We ran ωB97M-V//ωB97X-D3(BJ) on the gas-phase dissociative ionization e⁻ + As(SiMe3)Cl2 → AsCl2⁺ + SiMe3 + 2 e⁻ (remark: not checked against measurements) and found that its thermodynamic threshold (T = 0 K) is 11.41 eV.
We ran CCSD(T)//ωB97X-D3(BJ) on dissociative ionization of gas-phase IrH2F2 by electron impact to give IrH2F⁺ + F + 2e⁻ (remark: not checked against measurements) and found that its thermodynamic threshold (T = 0 K) is 13.65 eV.
We ran B2GP-PLYP-D3(BJ)//ωB97X-D3(BJ) on the gas-phase electron-impact dissociative ionization AlFI + e⁻ → F⁺ + AlI + 2e⁻ (remark: not checked against measurements) and found that its thermodynamic threshold (T = 0 K) is 22.07 eV.
When the gas-phase electron-impact dissociative ionization MoBr4 + e⁻ → Br⁺ + MoBr3 + 2e⁻ is calculated with CCSD(T)//ωB97X-D3(BJ) (remark: not checked against measurements), the thermodynamic threshold (T = 0 K) is 14.48 eV.
We ran PBE0-D3(BJ)//ωB97X-D3(BJ) on the electron-impact fragmentation of Si2H5Cl gas into the cation Si2H5⁺ and the atomic anion Cl⁻ (parent molecule: chlorodisilane) (remark: not checked against measurements) and found that its thermodynamic threshold (T = 0 K) is 8.64 eV.
We ran CCSD(T)//ωB97X-D3(BJ) on the gas-phase dissociative electron attachment e⁻ + AlCl2(OiPr) → AlCl(OiPr)⁻ + Cl (remark: not checked against measurements) and found that its thermodynamic threshold (T = 0 K) is 3.02 eV.
We ran PBE0-D3(BJ)//ωB97X-D3(BJ) on the gas-phase dissociative ionization e⁻ + n-C4F9 → CF3CF2CF2CF⁺ (rearranged) + F + 2 e⁻ (parent molecule: nonafluorobutyl radical) (remark: not checked against measurements) and found that its thermodynamic threshold (T = 0 K) is 14.07 eV.
We ran PBE0-D3(BJ)//ωB97X-D3(BJ) on the gas-phase dissociative ionization e⁻ + SiOCl(OH) → SiCl(OH) + O⁺ + 2 e⁻ (remark: not checked against measurements) and found that its thermodynamic threshold (T = 0 K) is 19.24 eV.
We ran r2SCAN-D4//ωB97X-D3(BJ) on the gas-phase dissociative ionization e⁻ + BCl(NEt2) → B(NEt2) + Cl⁺ + 2 e⁻ (remark: not checked against measurements) and found that its thermodynamic threshold (T = 0 K) is 17.17 eV.
We ran ωB97M-V//ωB97X-D3(BJ) on the gas-phase ion-pair formation e⁻ + Ru(acac)(CO)2 → Ru(CO)2⁺ + acac⁻ + e⁻ (acac: acetylacetonato) (remark: not checked against measurements) and found that its thermodynamic threshold (T = 0 K) is 8.90 eV.
We ran B2GP-PLYP-D3(BJ)//ωB97X-D3(BJ) on the gas-phase dissociative electron attachment e⁻ + Nb(NtBu)Br3 → NbBr3 + NtBu⁻ (remark: not checked against measurements; the double hybrid and the other functionals disagree) and found that its thermodynamic threshold (T = 0 K) is 5.95 eV.
We ran ωB97M-V//ωB97X-D3(BJ) on the gas-phase dissociative electron attachment e⁻ + Sn(iPr)(NMe2)3 → Sn(NMe2)3 + iPr⁻ (remark: not checked against measurements) and found that its thermodynamic threshold (T = 0 K) is 2.69 eV.
We ran B2GP-PLYP-D3(BJ)//ωB97X-D3(BJ) on the gas-phase dissociative electron attachment e⁻ + AlMe2(NH3) → AlMe2⁻ + NH3 (remark: not checked against measurements) and found that its thermodynamic threshold (T = 0 K) is 0.01 eV.
We ran B2GP-PLYP-D3(BJ)//ωB97X-D3(BJ) on the gas-phase ion-pair formation e⁻ + InF3(PMe3) → InF3⁻ + PMe3⁺ + e⁻ (remark: not checked against measurements) and found that its thermodynamic threshold (T = 0 K) is 6.93 eV.
We ran CCSD(T)//ωB97X-D3(BJ) on the gas-phase dissociative ionization e⁻ + InH2(NHtBu) → InH(NHtBu) + H⁺ + 2 e⁻ (remark: not checked against measurements) and found that its thermodynamic threshold (T = 0 K) is 16.66 eV.
We ran r2SCAN-D4//ωB97X-D3(BJ) on the Ru(CO)4 + Br⁻ channel of DEA to gaseous RuBr(CO)4 (remark: not checked against measurements) and found that its thermodynamic threshold (T = 0 K) is -0.86 eV.
When the gas-phase dissociative ionization e⁻ + Rh(EtCp)(CO)2 → Rh(CO)2⁺ + EtCp + 2 e⁻ is calculated with PBE0-D3(BJ)//ωB97X-D3(BJ) (remark: not checked against measurements; a ground state's spin is unsure), the thermodynamic threshold (T = 0 K) is 11.53 eV.
We ran B2GP-PLYP-D3(BJ)//ωB97X-D3(BJ) on the gas-phase dissociative ionization e⁻ + GaMe2(NMe2) → GaMe(NMe2)⁺ + CH3 + 2 e⁻ (remark: not checked against measurements) and found that its thermodynamic threshold (T = 0 K) is 9.27 eV.
We ran B2GP-PLYP-D3(BJ)//ωB97X-D3(BJ) on the gas-phase ion-pair formation e⁻ + SbH2Ph → SbHPh⁺ + H⁻ + e⁻ (remark: not checked against measurements) and found that its thermodynamic threshold (T = 0 K) is 9.44 eV.
When the gas-phase dissociative ionization e⁻ + InF3(NCMe) → InF3⁺ + MeCN + 2 e⁻ (NCMe: acetonitrile) is calculated with ωB97M-V//ωB97X-D3(BJ) (remark: not checked against measurements), the thermodynamic threshold (T = 0 K) is 14.06 eV.
When the gas-phase dissociative electron attachment e⁻ + SiHBr → SiH⁻ + Br is calculated with ωB97M-V//ωB97X-D3(BJ) (remark: not checked against measurements), the thermodynamic threshold (T = 0 K) is 2.62 eV.
We ran PBE0-D3(BJ)//ωB97X-D3(BJ) on the gas-phase dissociative ionization e⁻ + AlMe2(CF3) → AlMe(CF3)⁺ (rearranged) + CH3 + 2 e⁻ (remark: not checked against measurements) and found that its thermodynamic threshold (T = 0 K) is 9.46 eV.
We ran r2SCAN-D4//ωB97X-D3(BJ) on the gas-phase dissociative electron attachment e⁻ + AlMe2(NMe3) → AlMe2⁻ + NMe3 (remark: not checked against measurements) and found that its thermodynamic threshold (T = 0 K) is 0.31 eV.
We ran PBE0-D3(BJ)//ωB97X-D3(BJ) on the process InH(g) + e⁻ → In(g) + H⁺(g) + 2e⁻ (remark: not checked against measurements) and found that its thermodynamic threshold (T = 0 K) is 16.00 eV.